Calculations on tetragonal Zn2GeSiP4 (I-4) with r²SCAN yield an average volume per atom of 19.4 Å³ per atom.
With r²SCAN, of the electrons alone, at long wavelengths, we obtain for monoclinic Ga2Si2O7 (P21/c) a birefringence magnitude of 0.033 and a n of 1.741.
Calculations on m-Nb12O29 with r²SCAN yield a shear modulus G of 63 GPa and a Young's modulus of 168 GPa.
With r²SCAN+U, we obtain for the (211) facet of dinickel orthosilicate spinel a surface energy per unit area of 2.04 J/m^2.